Calculations on a neutral vacancy on the magnesium sublattice (V_Mg) in Mg3Pd2Ag3 (P-62m) (periodic cell with 24 atoms) with MS-B86bl yield a mean density of states in a window of roughly ±0.4 eV centred on EF of 0.317 states/eV per atom.

With HSE06, we obtain for a neutral vacancy on the arsenic sublattice (V_As) (site 1 of 2) in Al3P2As (Pm) (periodic cell with 48 atoms) a calculated largest energy gap near the Fermi level of 1.121 eV, a calculated HOMO-LUMO gap of 0.637 eV, a net magnetic moment of the simulation cell (spin only) of 1 Bohr magnetons and a largest local magnetic moment (spin contribution) of 0.069 Bohr magnetons.

Calculations on TaMo2CrN2 (P4mm) with PBEsol+DMFT yield a largest screened d-shell local moment in the paramagnetic phase of 1.968 Bohr magnetons and a maximum instantaneous local moment of a d shell of 2.579 Bohr magnetons.

With PBEsol, we obtain for the (10-10) surface of ScAgGa (P-62m) (12.8 Å film) a surface energy of 1.53 J/m2.

With PBEsol, we obtain for the (101) face of Ta5Rh4Pd (P4/mmm) (d_slab = 5.6 Å) a WF of 4.33 eV.

Calculations on PuBr3 (Cmcm) with HSEsol yield a largest local magnetic moment (spin contribution) of 4.812 Bohr magnetons.

Calculations on the (11-20) face of ordered K1.5Na1.5Bi (P3m1) (d_slab = 14.1 Å) with PET-OMat-S (machine-learned potential) yield a surface energy of 0.24 J/m2.

Calculations on a lead substitutional on iridium (Pb_Ir) in LaIr2B2N (I4/mmm) (sublattice concentration 1/10) with r2SCAN yield a lattice parameter a of 3.888 Å, a unit-cell parameter c of 10.46 Å, an average nearest-neighbor distance at the 4-coordinate dopant site of 2.531 Å and an atomic volume change ΔΩ/Ω0 of 2.990 %.

Calculations on the (11-20) face of Y2SSeH2 (P-3m1) (d_slab = 7.5 Å) with HSE06 yield an ionization potential (IP) of 5.69 eV.

With EAM (force field), we obtain for the (110) face of Zr4PtCu (P4/mmm) (d_slab = 7.0 Å) a surface energy of 1.63 J/m2.

With r2SCAN, we obtain for a neutral vacancy on the indium sublattice (V_In) (site 1 of 3) in ordered In0.375Ga0.625N (Pm) (32-atom supercell, elemental reference states) a formation energy of 5.81 eV.

Calculations on a sheet of NbMo3S8 (Cm) (1 layer) with r²SCAN+D3(BJ) yield a calculated energy gap of 0.00 eV.